r2SCAN meta-GGA gives tetragonal Ac5Ni6Rh4B10C5 (space group I-4m2) a ΔE vs. competing phases of 28 meV per atom.
r²SCAN+rVV10 gives monoclinic Sr2C3 (space group C2/m) a ΔE vs. competing phases of -69 meV per atom.
r²SCAN+rVV10 gives rhombohedral Be2GaAlSbAsTe2 (space group R3m) a ΔE vs. competing phases of 53 meV per atom.
r2SCAN meta-GGA gives RbCuU2V2O12 (space group P21/c) a ΔE vs. competing phases of 32 meV per atom.
r²SCAN+rVV10 predicts that tetragonal Cs2Ca6Au2SnSb3 (space group P4mm) (remark: with spin-orbit coupling) has a ΔE vs. competing phases of 57 meV per atom.
r²SCAN+rVV10 gives orthorhombic NiMnF8 (space group Imm2) a ΔE vs. competing phases of -3 meV per atom.
r2SCAN meta-GGA gives orthorhombic V3Pd22In7 (space group Fmmm) a ΔE vs. competing phases of 32 meV per atom and an electronic density of states at the Fermi level N(EF) of 0.43 per eV per atom.
r2SCAN meta-GGA gives orthorhombic NdTaO4 (neodymium tantalate) (space group I222) a ΔE vs. competing phases of 98 meV per atom.
r2SCAN meta-GGA predicts that monoclinic Ni2Ge (dinickel germanide) (space group P2_1/m) has a ΔE vs. competing phases of 24 meV per atom and an electronic density of states at the Fermi level N(EF) of 0.35 per eV per atom.
r2SCAN meta-GGA gives tetragonal Ba2O(O2) (space group P4/nmm) a ΔE vs. competing phases of 20 meV per atom.
r2SCAN meta-GGA predicts that tetragonal UCr4C4 (space group I4/m) has a ΔE vs. competing phases of -39 meV per atom and an electronic density of states at the Fermi level N(EF) of 0.37 per eV per atom.
r2SCAN meta-GGA predicts that rhombohedral Ba2AuN (space group R-3m) (remark: with spin-orbit coupling) has a ΔE vs. competing phases of 55 meV per atom.
r2SCAN meta-GGA predicts that tetragonal CoRuAlSi (space group P4/nmm) has a ΔE vs. competing phases of 20 meV per atom and an electronic density of states at the Fermi level N(EF) of 0.19 per eV per atom.
r2SCAN meta-GGA gives orthorhombic Ti3Ta18Nb3Hg5Cd (space group Cmm2) a ΔE vs. competing phases of 57 meV per atom and an electronic density of states at the Fermi level N(EF) of 0.99 per eV per atom.
r2SCAN meta-GGA predicts that trigonal Pd7Al13 (space group P3m1) has a ΔE vs. competing phases of 28 meV per atom, a cohesion energy of 4.45 eV atom⁻¹ and an electronic density of states at the Fermi level N(EF) of 0.22 per eV per atom.
r2SCAN meta-GGA predicts that α-molybdenum trioxide (space group Pnma) has a ΔE vs. competing phases of 28 meV per atom.